First-principles data

According to RPBE//rev-vdW-DF2, CH2NH on the Si-terminated C49-TiSi2(021) surface (a < c < b) (remark: the same calculation in rev-vdW-DF2 missed its lab check on binding energies; the surface itself rearranges) has a harmonic Gibbs free energy of adsorption at 10 Pa and 200 °C of 0.27 eV, a harmonic Gibbs free energy of adsorption at 10 Pa and 300 °C of 0.54 eV and a harmonic Gibbs free energy of adsorption at 10 Pa and 400 °C of 0.81 eV.

According to RPBE//rev-vdW-DF2, AlH3 adsorbed on the Al/Ir-terminated IrAl(110) surface (remark: the same calculation in rev-vdW-DF2 missed its lab check on binding energies; a bond is so stretched that an adsorbate may be little more than its pieces) has a harmonic Gibbs free energy of adsorption at 10 Pa and 200 °C of -2.06 eV, a harmonic Gibbs free energy of adsorption at 10 Pa and 300 °C of -1.83 eV and a harmonic Gibbs free energy of adsorption at 10 Pa and 400 °C of -1.60 eV.

At the rev-vdW-DF2 level, Al(CH3)3* on Al-terminated RuAl(100) (remark: this method missed its lab check on binding energies) shows a harmonic Gibbs free energy of adsorption at 10 Pa and 200 °C of -0.02 eV, a harmonic Gibbs free energy of adsorption at 10 Pa and 300 °C of 0.27 eV and a harmonic Gibbs free energy of adsorption at 10 Pa and 400 °C of 0.56 eV.

At the r2SCAN+rVV10//rev-vdW-DF2 level, C2H2(ads) on Ru(10-15) (remark: the same calculation in rev-vdW-DF2 missed its lab check on binding energies) shows a harmonic Gibbs free energy of adsorption at 10 Pa and 200 °C of -2.47 eV, a harmonic Gibbs free energy of adsorption at 10 Pa and 300 °C of -2.22 eV and a harmonic Gibbs free energy of adsorption at 10 Pa and 400 °C of -1.97 eV.